AlO₃Sc in R3c was studied in PBE, where its electron effective mass m* equals 3.27 m₀.

Within PBE, HfO₆Sr₂Zr in P4/mmm (keeping the Sr₂ZrTiO₆ lattice) is found to have an electron effective mass m* of 0.49 m₀.

M'-type O₄TaY (+1% equibiaxial strain in (010)) was studied in PBE (remark: doubtful: the result may have an error that comes from the set-up or the analysis), where its electron effective mass m* equals 1.83 m₀.

O₄ScTa in P-4m2 was studied in LDA (remark: doubtful), where its electron effective mass m* equals 0.62 m₀.

C₇Si₆Sn in R3m was studied in PBE, where its electron effective mass m* equals 0.43 m₀.

Within PBE, HfO₈Ti₂Zr in C222 (remark: doubtful) is found to have an electron effective mass m* of 0.80 m₀.

Ba₃Hf₂O₉Zr in P4/mmm was studied in r2SCAN, where its electron effective mass m* equals 0.54 m₀.

AlCdInO₄ in R3m was studied in r2SCAN+D3(BJ)-ATM, where its electron effective mass m* equals 0.27 m₀.

Within PBEsol, O₄SiZr in P-6m2 (keeping the GeSiO₄ lattice) is found to have an electron effective mass m* of 0.68 m₀.

Within LDA, Al₂AsInP₂ in P3m1 ([1-100], [11-20] shear strain component = +1.12%) (remark: doubtful) is found to have an electron effective mass m* of 0.34 m₀.

Within LDA, a two-dimensional (2D) nanosheet of PbSSeSn is found to have an electron effective mass m* of 0.13 m₀.

Within rev-vdW-DF2, LiAlO2 in P4mm is found to have an electron effective mass m* of 0.41 m₀.

Ge₅N₈Si in Pm (-3% equibiaxial strain in (001)) was studied in r2SCAN, where its electron effective mass m* equals 0.31 m₀.

Within rSCAN, Mg2GeSiN4 in Pc (+1% uniaxial strain along [100]) is found to have an electron effective mass m* of 0.32 m₀.

Within TASK, BaGeO₃ in Amm2 is found to have an electron effective mass m* of 0.29 m₀.

Within rev-vdW-DF2, Mo₄SSe₇ in Pm (remark: doubtful) is found to have an electron effective mass m* of 0.57 m₀.

Within r2SCAN, CGe₂O₆ in C2 is found to have an electron effective mass m* of 0.52 m₀.

Within rev-vdW-DF2, a sheet of SnGeSb4Te8 (+1% uniaxial strain along a shortest lattice vector) is found to have an electron effective mass m* of 0.10 m₀.

O₆Pb₂TiZr in Pmm2 was studied in SCAN (remark: doubtful), where its electron effective mass m* equals 1.12 m₀.

Within PW91, O₃RuTi in R3c (at 2.5 gigapascals) is found to have an electron effective mass m* of 1.35 m₀.

Hf₃O₈Zr in Amm2 (-0.8% uniaxial deformation along [100]) was studied in PBE, where its electron effective mass m* equals 0.87 m₀.

AlB₃N₄ in Imm2 was studied in PBE+D3(BJ) (remark: doubtful), where its electron effective mass m* equals 0.95 m₀.

Within GFN1-xTB (tight binding), B₆NP₅ in Cm is found to have an electron effective mass m* of 0.72 m₀.

Al₂AsIn₆P₇ in P3m1 (keeping the Ga₆Al₂P₇As lattice) was studied in LDA, where its electron effective mass m* equals 0.35 m₀.

gamma-CuI (ε_biax = +2% in the (111) plane, all other strains zero) was studied in RPBE+U, where its electron effective mass m* equals 0.20 m₀. As measured, unstrained CuI (F-43m) has an electron mass of 0.33 m_e (from emission band temperature shift, exciton-electron collision emission).

Y2ScGaN4 in R3m was studied in PBE, where its electron effective mass m* equals 0.29 m₀.

double perovskite AgBr₆Cs₂In in Fm-3m was studied in PBE (remark: doubtful: the gap is so narrow that the bands may be inverted), where its electron effective mass m* equals 0.17 m₀.

hexagonal La₂O₂S was studied in PBE (remark: doubtful), where its electron effective mass m* equals 1.06 m₀.

Within TPSS, O₆SnSr₂Ti in P4mm is found to have an electron effective mass m* of 2.95 m₀.

Al₂GaNP₂ in Imm2 was studied in PBE, where its electron effective mass m* equals 0.16 m₀.

Within PBEsol+D3(BJ), AlAsAuBr in R3m is found to have an electron effective mass m* of 0.14 m₀.

Within r2SCAN+rVV10, BaHf₂O₆Sr in Amm2 is found to have an electron effective mass m* of 0.48 m₀.